Computed values

Task: estimate the HSE06-D3(BJ)//r2SCAN+rVV10 result for MoO2Cl2 adsorbed on a full inhibitor layer of butylphosphonic acid (bound by BuPO3H2 + OH* → PC4H10O3* + H2O; 0.7 per nm²) on methylated amorphous SiO2 (a model of SiOCH), with 2.8 Si-CH3 and 1.4 OH per nm² (1.45 nm² cell) (remark: not checked against measurements; one patch of a glass that a learned potential made; the slab may have a lower form).
Answer: E_ads of the molecule (negative = bound) -1.09 eV

Task: estimate the HSE06-D3(BJ)//r2SCAN+rVV10 result for the reaction H(g) + H* → H2(g) (abstraction by a radical) at a surface N atom on H-covered AlN(000-1) (H on three top atoms in four, 1.00 nm² cell) (remark: r2SCAN+rVV10 missed its lab check on barriers).
Answer: activation energy with respect to the adsorbed reactant 0.43 eV, energy of the transition state above the separated reactants 0.42 eV, reverse barrier height with respect to the products in their adsorbed state 0.19 eV and Ea,overall incl. desorption (largest energy increase from any state to a later one) 0.43 eV

Task: estimate the r2SCAN+rVV10//rev-vdW-DF2 result for the reaction CHCHCCHO* + O* → CHCHCCO* + OH* on the Ir(111) surface (remark: the same calculation in rev-vdW-DF2 missed its lab check).
Answer: activation energy Ea (reference: reactants adsorbed separately) 2.06 eV

Q: What does PBEsol on r2SCAN+rVV10 geometries give for perovskite SrTiO3 ((111) film clamped to the lattice of SrIrO3, space group Cc, pseudocubic axes a ≤ b ≤ c) (remark: this method missed its lab check)?
A: The ε∞,aa is 6.07, the b-axis optical permittivity is 6.11 and the ε∞ (E ∥ c) is 6.11.

Task: estimate the B3LYP-D4/C-PCM with no outer waters result for [Fe(NH2O)(H2O)5]2+ in water (octahedral, sextet, ligand bound by 1 O on N; ligand, in any protonation state: hydroxylamine) (remark: a ligand is largely a radical, so the oxidation state is only formal).
Answer: oxygen–hydrogen bond length for the most positive hydrogen 0.972 angstrom, zero-point energy 393.5 kJ/mol and iron coordination number (CN) 6

Task: estimate the HSE06 on r2SCAN geometries result for a Zn atom (neighbours O at 1.86, 1.86 and 1.92 Å; H at 1.68 Å; nearest metal Zn at 3.08 Å; 1.68 Å from the defect) at interstitial H (charge 0; as H on metal; nearest metals Zn at 1.7 Å, Zn at 2.8 Å, Ga at 3.2 Å, Ga at 3.3 Å and Ga at 3.4 Å) in amorphous gallium zinc oxide with an atomic Ga:Zn ratio of 2:1 (remark: a learned potential made the glass; this form is never the stable one in HSE06).
Answer: s-orbital spin population in the atom's PAW sphere -0.015 electrons, spin-up minus spin-down p occupancy of the atom's PAW sphere 0.038 electrons and l = 2 spin population in the atom's PAW augmentation sphere 0.081 electrons

Q: What does r2SCAN ΔSCF give for F_i in 4H-SiC (4H polytype, charge +1, atom: Si with 1 F at 1.68 Å and 3 C at 1.83 to 1.85 Å, 1.7 Å from the defect) (remark: such values missed their lab check; the frozen core may make Si's shifts 10 to 20% too large)?
A: The Si 2p core-level shift relative to the same site in the perfect crystal is 1.46 eV, the Si 2p core-level shift with respect to the site-averaged pristine bulk value is 1.44 eV, the initial-state Si 2p binding-energy shift with respect to the corresponding site in the pristine crystal is 1.35 eV and the ΔEB(Si 2p) due to final-state effects (vs. the same site in the pristine host) is 0.11 eV.

Q: What does DFT-r2SCAN give for an O atom (bonded to 1 In, 1 Ga and 1 Zn; 3.60 Å from the defect) at an O vacancy holding two H (charge 0; as two H on metals; the missing O was bonded to 2 In and 1 Ga; nearest metals Ga at 1.7 Å, In at 2.0 Å, In at 2.4 Å, Ga at 3.3 Å and Zn at 3.8 Å) in amorphous InGaZnO4 of low density (4.75 g/cm³) (remark: not checked against measurements; a learned potential made the glass; with the core hole its sign may differ)?
A: The O 1s binding energy shift without final-state effects, relative to the O average in the defect-free film is -0.10 eV and the O 1s BE shift (initial state only, same atom, defective minus pristine) is -0.33 eV.

Q: What does DFT-r2SCAN give for a free-standing 1.9 nm thick (10-10) film of hexagonal Os (P6_3/mmc) (16 atomic layers, both faces Os-terminated and cut 0.79 Å above the next layer, 300 K, current along [1-210]) (remark: not checked against measurements; magnetic here, unlike the bulk, perhaps spuriously; functionals differ widely on its moments)?
A: The ballistic-limit G/W is 29.3 G₀/nm, the ballistic Landauer conductance per cross-sectional area G/A is 1.20 ×10¹⁵ S/m², the bulk-normalized ballistic conductance per area is 1.02, the σ/σ_bulk in the constant relaxation time approximation with τ = τ_bulk is 0.846 and the majority-spin fraction of the ballistic conductance is 51 %.

Task: estimate the optB88-vdW//rev-vdW-DF2 result for an adlayer of CH2CHCH2 on Co/Si-terminated CoSi2(110) (1.21 nm² cell) (remark: not checked against measurements).
Answer: adsorbate formation energy averaged over the layer, 7.4 nm⁻², with chemical potentials set by CH4(g) and H2(g) 3.10 eV

Task: estimate the RPBE on r2SCAN geometries result for dissolved Au in cubic AlNi (Pm-3m) (rich limits set by the pure elements or spontaneous vacancies, ignoring other compounds) (remark: the same calculation in r2SCAN missed its lab check; this route is in doubt).
Answer: activation energy for Ni-vacancy-mediated diffusion at equilibrium under Ni-rich conditions, referenced to the most stable site 4.35 eV and Q (V_Ni mechanism, equilibrium, Al-rich, from the most stable site) 2.31 eV

Q: What does r2SCAN+rVV10 give for the band of the antisymmetric Hf-O stretch of OH bonded to two Hf (mixed with the skeletal bend at Hf bonded to seven O; one mode per cell) at the reacting site after the step O-H* + HfI4 → O-HfI3* + HI on hydroxylated monoclinic HfO2(-111), with 2.3 terminal OH and 2.3 bridging OH per nm² (1.3 nm² cell) (remark: the product may have lower forms; less sure, as it couples to atoms that were held)?
A: The contrib. of named motion to band is 60 %.

Task: estimate the DFT-r2SCAN result for H_i in an Ru(0001)/a-Al2O3/Ru(0001) stack (9.0 Å from the electrode's outer plane at interface 2, in the amorphous Al2O3, 10.5×10¹³ per cm²) (remark: one site in one model; the charge is unsure).
Answer: formal charge state of the defect at the electrode's EF 1 e

Task: estimate the transition-state theory on HSE06-D3(BJ)//r2SCAN+rVV10 result for the reaction SiCl4 → SiCl3* + Cl* on amorphous Si2N2O with surface coverages of 1.7 nm⁻² for NH2, 3.4 nm⁻² for OH and 3.4 nm⁻² for NH (1.18 nm² cell, gas at 10 Pa) (remark: r2SCAN+rVV10 missed its lab check on sticking probabilities; its edge-sharing tetrahedra may be unusually reactive; one patch of a glass that a learned potential made; the product can fall back, so it assumes a further step that takes 1 s; the slab has a lower form; with estimated vibrations).
Answer: common logarithm of the net per-site reaction rate in s⁻¹ at 150 °C, competition from other reactions ignored -2.3, common logarithm of the net per-site reaction rate in s⁻¹ at 250 °C, competition from other reactions ignored -2.0, common logarithm of the net per-site reaction rate in s⁻¹ at 350 °C, competition from other reactions ignored -2.3 and common logarithm of the net per-site reaction rate in s⁻¹ at 450 °C, competition from other reactions ignored -3.7

Q: What does DFT-HSE06 give for As on N's site next to As on N's site in wurtzite GaN (P63mc) (in its lowest form at each charge) (remark: not checked against measurements)?
A: The hydrostatic strain-induced shift in formation energy for charge state q = 0 at ΔV/V = -1.5% is 653 meV, the hydrostatic strain-induced shift in formation energy for charge state q = 0 at ΔV/V = +1.5% is -636 meV, the change in defect formation energy at -2% biaxial strain in the (001) plane for charge state 0 is 1273 meV, the change in defect formation energy at +2% biaxial strain in the (001) plane for charge state 0 is -1219 meV, the change in defect formation energy at -1% strain under uniaxial stress along [100] for charge state 0, most favorable orientation is 203 meV and the change in defect formation energy at +1% strain under uniaxial stress along [100] for charge state 0, most favorable orientation is -217 meV.

Task: estimate the PBE0-D3(BJ) result for gaseous Li(Me-amd) (Me-amd: N,N'-dimethylacetamidinato).
Answer: Li-L bond length (L bound through N) 1.870 angstrom, IAO charge on the central Li 0.83 e and QTAIM charge on the central Li 0.91 e

Task: estimate the LDA on r2SCAN+rVV10 geometries result for a slab model of the orthorhombic Pca21 Hf0.5Zr0.5O2 (110) surface (free-standing, 8 cation layers) (polar axis c, Hf and Zr in alternate planes, with 3 × (O replaced by NH) on each face per 37 Å² cell) (remark: not checked against measurements).
Answer: surface formation energy (mean of both faces, relative to the crystal and free NH3 and H2O at 0 K) 3.13 J m-2, E_rel w.r.t. bulk monoclinic P21/c, NH3(g) and H2O(g) at 0 K 943.1 meV per cation, E(parent bulk) − E(monoclinic P21/c bulk) 43.9 meV per cation and substitution energy relative to the clean slab, per O replaced by NH, with NH3 as reactant and H2O as by-product (negative if exothermic) 1.032 eV

Q: What does optB88-vdW//rev-vdW-DF2 give for Al(acac)(CH3)2 adsorbed on Al-terminated RuAl(100) (acac: acetylacetonate) (remark: the same calculation in rev-vdW-DF2 missed its lab check on binding energies)?
A: The harmonic free energy of adsorption at 10 Pa and 200 °C is -1.24 eV, the harmonic free energy of adsorption at 10 Pa and 300 °C is -0.91 eV and the harmonic free energy of adsorption at 10 Pa and 400 °C is -0.58 eV.

Task: estimate the rev-vdW-DF2 result for the reaction Ta(CH3)Cl2* → TaCl2* + CH3* on Al-terminated Al3Ta(110) (remark: this method puts whole depositions too far uphill).
Answer: reaction energy for separately adsorbed reactants and products 0.19 eV

Q: What does rev-vdW-DF2 give for an ordered monolayer of the thiol C11H24OS (R-SH → RS* + ½ H2, R = 11-hydroxyundecyl) on bare Cu(100) surface (5.26 molecules per nm², 2 per cell) (remark: this kind of calculation missed its lab check; without the metal adatoms that real thiolates bind; such tilts were far too large)?
A: The average cant angle of the tails, measured from the surface normal is 27 °.

Task: estimate the HSE06 ΔSCF on r2SCAN+rVV10 geometries result for an O atom (in a molecule with no bond to the surface; bonded to H and C; donating an H bond to O) of intact adsorbed HCOOH on Si(100)-(2×1), with one OH and one H on each dimer, and every OH on the same side of the row (coverage 0.85 per nm²) (remark: at best metastable, as a reacted form is lower; less sure, as electrons probably drifted into a level that the hole pulls down).
Answer: O 1s XPS peak position on a binding-energy scale zeroed at the adsorbate-free surface's vacuum level and calibrated with one measured line 538.37 eV

Task: estimate the r2SCAN+rVV10 result for tetragonal (P42/nmc) Hf0.25Zr0.75O2 with Ca on 3.12% of the cation sites and compensating vacancies on 1.56% of the O sites (stress-free, one quasi-random Zr24Hf7CaO63 cell).
Answer: mean net Bader charge of Ca 1.58 e, mean net Bader charge of Zr 2.70 e, mean net Bader charge of Hf 2.73 e and mean net Bader charge of O -1.36 e

Task: estimate the PBE0-D3(BJ)//ωB97X-D3(BJ) result for the gas-phase dissociative electron attachment e⁻ + SeMe(CF3) → Se(CF3) + CH3⁻ (remark: not checked against measurements).
Answer: 0 K thermochemical threshold energy 2.87 eV

Task: estimate the transition-state theory on r2SCAN+rVV10 result for the reaction MoOCl4 → MoOCl3* + Cl* at a full inhibitor layer of acetic acid (bound by AcOH → C2H3O2* + ½ H2; 7.4 per nm²) on bare W(110) (1.48 nm² cell, gas at 10 Pa) (remark: not checked against measurements; each molecule is taken to wait as the bound ion; from a constrained structure, not a true saddle; the adsorbed precursor is ionized, so this holds only at about one per cell; the inhibitors move aside, over an unknown barrier; the top may be a constrained point on the way into the layer; with estimated vibrations).
Answer: activation energy of the reaction from the adsorbed state, from the local Arrhenius slope at 400 °C 2.57 eV, log₁₀ of the Arrhenius prefactor for the surface reaction starting from the adsorbed state, in s⁻¹, at 400 °C 11.8, log10(k/s⁻¹) from the adsorbed state at 400 °C -7.4 and log10(forward TOF / s⁻¹) at 400 °C, without the back reaction -7.4